{"formula": "CH2OH(ads) → CHOH(ads) + H(ads) on the Ir(100) surface", "xc": "optB88-vdW//rev-vdW-DF2", "remark": "the same calculation in rev-vdW-DF2 missed its lab check; the saddle is mainly another motion than the bond's breaking", "activation energy from the adsorbed reactant [eV]": 0.35}
{"formula": "AlH3–N(CH3)3 bond cleavage in adsorbed AlH3(N(CH3)3) on Mo(110) precovered by 10.7 O/nm², giving AlH3* + N(CH3)3*", "case": "periodic surface cell of 1.12 square nanometres", "xc": "rev-vdW-DF2", "remark": "this method missed its lab check on clean surfaces' barriers; the layer rearranges into a higher form than its reference, and a lower one may exist; an adsorbed state may be short-lived; it may split as it lands; the layer has a lower arrangement that the search missed; only an estimate, as no saddle converged; further bonds break past the saddle", "activation energy from the adsorbed reactant [eV]": 1.19}
{"formula": "the reaction Ru(EtCp)2* → Ru(cyclo[C(CH2CH3)CCHCHCH])(EtCp)* + H* on Ru(10-15)", "xc": "r2SCAN+rVV10//rev-vdW-DF2", "remark": "the same calculation in rev-vdW-DF2 missed its lab check; an adsorbate's ring lies on the surface, and has nearly left its metal; the barrier may be too low, as DFT didn't follow the whole path", "activation energy from the adsorbed reactant [eV]": 0.62}
{"formula": "reaction chd* → cyclo[CH2CHCHCHCHCH]* + H* on Rh(111) precovered with 2.5 Me-amd per nm²", "case": "1.57 nm² cell, Me-amd: N,N'-dimethylacetamidinate, chd: 1,3-cyclohexadiene", "xc": "r2SCAN+rVV10//rev-vdW-DF2", "remark": "the same calculation in rev-vdW-DF2 missed its lab check on clean surfaces' barriers; the slab's lower magnetic state isn't used", "activation energy from the adsorbed reactant [eV]": 0.29}
{"formula": "reaction Co(Me-amd)2* → Co(Me-amd)* + Me-amd* on Si-terminated CoSi2(111) precovered with 8.1 Cl per nm²", "case": "1.49 nm² cell, Me-amd: N,N'-dimethylacetamidinate", "xc": "RPBE//rev-vdW-DF2", "remark": "the surface itself rearranges; includes a transfer of charge that depends on the cell, and is probably overstated; the layer rearranges into a higher form than its reference, and a lower one may exist; only an estimate, as no saddle converged", "activation energy from the adsorbed reactant [eV]": 4.64}
{"formula": "scission of surface-bound Hf(NH)F4 into surface-bound HfF4 and NH on the Hf/N termination of HfN(100)", "xc": "optB88-vdW//rev-vdW-DF2", "remark": "the same calculation in rev-vdW-DF2 missed its lab check", "activation energy from the adsorbed reactant [eV]": 2.34}
{"formula": "the reaction SiI3OCH3* → SiI2OCH3* + I* on Si-terminated HfSi(210) (axes b < c < a)", "xc": "rev-vdW-DF2", "remark": "this method missed its lab check; an adsorbate has partly split; it probably has a faster way to split", "activation energy from the adsorbed reactant [eV]": 0.09}
{"formula": "CH2CHCH2* → CH2CHCH* + H* on Al/Cu-terminated θ-CuAl2(101)", "xc": "rev-vdW-DF2", "remark": "this method missed its lab check; the surface itself rearranges", "activation energy from the adsorbed reactant [eV]": 1.25}
{"formula": "the reaction Ti(CH3CH(CH3)O)4* → Ti(CH3CH(CH3)O)3* + CH3CH(CH3)O* on Si-terminated C54-TiSi2(111) precovered with 2.8 CH3CH(CH3)O per nm²", "case": "1.82 nm² cell", "xc": "RPBE//rev-vdW-DF2", "remark": "the surface itself rearranges; the search may have missed a lower arrangement of the layer; the reactant is unbound in this method, so this means little", "activation energy from the adsorbed reactant [eV]": 3.06}
{"formula": "the reaction CHCHCHCHCHC* → CHCCHCHCHC* + H* on Al/Ru-terminated RuAl(110)", "xc": "optB88-vdW//rev-vdW-DF2", "remark": "the same calculation in rev-vdW-DF2 missed its lab check", "activation energy from the adsorbed reactant [eV]": 0.55}